- In-Ga-Zn oxide (amorphous, 2:1:2 metal atomic ratio), 14 Ga atoms, quenched sample no. 6, free of defects: DFT (r2SCAN) (remark: such values missed their lab check; a learned potential made the glass) mean size of the quadrupole coupling C_Q of ⁷¹Ga (over all) 18.4 MHz, mean size of the quadrupole coupling C_Q of ⁷¹Ga (over the 9 bonded to 4 O) 16.5 MHz, mean size of the quadrupole coupling C_Q of ⁷¹Ga (over the 5 bonded to 5 O) 21.8 MHz
- a-GaZnO (Ga:Zn = 1:1), 36 Ga atoms, quenched sample no. 4, free of defects: DFT (r2SCAN) (remark: such values missed their lab check; a learned potential made the glass) mean size of the quadrupole coupling C_Q of ⁷¹Ga (over all) 15.8 MHz, mean size of the quadrupole coupling C_Q of ⁷¹Ga (over the 28 bonded to 4 O) 16.2 MHz, mean size of the quadrupole coupling C_Q of ⁷¹Ga (over the 8 bonded to 5 O) 14.5 MHz